DFT results

formula & functional & energy barrier for the hop [eV] \\
\hline
B migration in the +1 charge state along Si³⁺–O–Si⁴⁺ at the Si(001)/SiO2 interface (model B, across site 25, Si–O–Si angle 153°) & HSE06 (CP2K, on a learned potential's structure) & 2.49 \\
Si hopping along Si²⁺-O-Si⁴⁺ at a Si(110)/SiO2 interface, model A (across 2: Si-O-Si 128°) & HSE06 (CP2K, on relaxed structures, arrangements: 3, auxiliary basis: admm-tz2p, test path: True) & 1.62 \\
O diffusion hop along the Si⁴⁺–O–Si⁴⁺ bridge in model A of amorphous SiO2 (across 1, Si–O–Si bond angle 119°) & HSE06 (VASP, on relaxed structures, cutoff ev: 650, fock grid: Normal, force limit: 0.02) & 1.33 \\
S hopping along Si²⁺-O-Si⁴⁺ at a Si(001)/SiO2 interface, model A (across 27: Si-O-Si 161°) & HSE06 & 1.59 \\